Simulation summary

ZnMo2O4 [P-1]
functional: hybrid DFT (HSE06)
calculated direct band gap: 1.08 eV

Mg4Mn5Te3O18 [C2/c, monoclinic]
functional: hybrid DFT (HSE06)
calculated direct band gap: 2.62 eV
calculated Eg (with SOC): 2.62 eV

RbWO(P2O7) [P21/c]
functional: hybrid DFT (HSE06)
calculated direct band gap: 3.02 eV

Rb2HgPu3O12 [P-1, triclinic]
functional: r2SCAN+U
calculated direct band gap: 1.50 eV
calculated Eg (with SOC): 1.18 eV

Na4AgTeO6 [C2/c, monoclinic]
functional: hybrid DFT (HSE06)
calculated direct band gap: 2.75 eV
calculated Eg (with SOC): 1.96 eV

Cs4UO5 [I4/m]
functional: hybrid DFT (HSE06)
calculated direct band gap: 3.86 eV
calculated Eg (with SOC): 3.58 eV
calculated SOC-corrected minimum direct gap: 3.72 eV

FeGa2(PO4)3 [C2, monoclinic]
functional: hybrid DFT (HSE06)
calculated direct band gap: 4.52 eV

RbNa2PbF8 [P2/m, monoclinic]
functional: hybrid DFT (HSE06)
calculated direct band gap: 4.53 eV
calculated Eg (with SOC): 4.51 eV

Ag2SO4 [Fd-3m, cubic]
functional: DFT (r2SCAN)
calculated direct band gap: 1.57 eV

Bi2ZnFeO6 [R3, rhombohedral]
functional: hybrid DFT (HSE06)
calculated direct band gap: 1.18 eV
calculated Eg (with SOC): 0.98 eV

P2TeO6F2 [P-3, trigonal]
functional: GW (G₀W₀@r2SCAN)
calculated direct band gap: 6.25 eV
quasi-particle pole strength at the valence band top: 0.80
Z(CBM): 0.83
calculated Eg (with SOC): 5.88 eV
calculated SOC-corrected minimum direct gap: 5.88 eV

Rb2ReH9 [P-62m, hexagonal]
functional: hybrid DFT (HSE06)
calculated direct band gap: 6.40 eV
calculated Eg (with SOC): 6.10 eV
calculated SOC-corrected minimum direct gap: 6.21 eV

Fr2RbMoF6 [Fm-3m, cubic]
functional: r2SCAN+U
calculated direct band gap: 3.87 eV
calculated Eg (with SOC): 3.78 eV

Fr2TlFeO4 [I-4, tetragonal]
functional: hybrid DFT (HSE06)
calculated direct band gap: 2.70 eV
calculated Eg (with SOC): 2.58 eV

LiZrO(PO4) [C2/c, monoclinic]
functional: DFT (r2SCAN)
calculated direct band gap: 4.98 eV

CaCrP2O7 [P21/c]
functional: hybrid DFT (HSE06)
calculated direct band gap: 3.94 eV

Cs2CuP [Cmcm]
functional: r2SCAN+rVV10
calculated direct band gap: 1.20 eV

CuRhS2 [R3m, rhombohedral]
functional: hybrid DFT (HSE06)
calculated direct band gap: 1.64 eV
calculated Eg (with SOC): 0.99 eV

RbK2GeSe3 [C2/m, monoclinic]
functional: hybrid DFT (HSE06)
calculated direct band gap: 2.92 eV
calculated Eg (with SOC): 2.84 eV

Ba3(BO3)2 [R-3c, rhombohedral]
functional: hybrid DFT (HSE06)
calculated direct band gap: 6.08 eV
calculated Eg (with SOC): 6.02 eV

Y4RuCl4 [C2/c, monoclinic]
functional: hybrid DFT (HSE06)
calculated direct band gap: 1.11 eV
calculated Eg (with SOC): 1.06 eV

Cs2RuBr2F4 [Fmmm, orthorhombic]
functional: r2SCAN+rVV10
calculated direct band gap: 0.60 eV

YbCl2 [Pbca, orthorhombic]
functional: DFT (r2SCAN)
calculated direct band gap: 1.34 eV
calculated Eg (with SOC): 0.81 eV

K2Sn2Si2O7 [P-3m1]
functional: hybrid DFT (HSE06)
calculated direct band gap: 4.09 eV
calculated Eg (with SOC): 3.25 eV
calculated SOC-corrected minimum direct gap: 3.98 eV

C11H8Cl4N3ORe [P-1, triclinic]
functional: hybrid DFT (HSE06)
calculated direct band gap: 2.03 eV
calculated Eg (with SOC): 1.96 eV
calculated SOC-corrected minimum direct gap: 2.02 eV

ScInO3 [R-3, rhombohedral]
functional: hybrid DFT (HSE06)
calculated direct band gap: 5.08 eV
calculated Eg (with SOC): 4.88 eV

Eu2NbVO6 [P2_1/c, monoclinic]
functional: hybrid DFT (HSE06)
calculated direct band gap: 0.60 eV

BaNi2V2O8 [R-3, rhombohedral]
functional: hybrid DFT (HSE06)
calculated direct band gap: 4.20 eV

CuGaBrCl3 [P1, triclinic]
functional: hybrid DFT (HSE06)
calculated direct band gap: 3.73 eV
calculated Eg (with SOC): 3.69 eV

CaLaAgTe3 [P21/m]
functional: r2SCAN+rVV10
calculated direct band gap: 0.93 eV
calculated Eg (with SOC): 0.78 eV

K2Sn(SO4)2 [R-3m, rhombohedral]
functional: hybrid DFT (HSE06)
calculated direct band gap: 5.44 eV
calculated Eg (with SOC): 5.17 eV
calculated SOC-corrected minimum direct gap: 5.37 eV

C17H10F5FeNO [P21]
functional: hybrid DFT (HSE06)
calculated direct band gap: 3.26 eV
calculated Eg (with SOC): 3.22 eV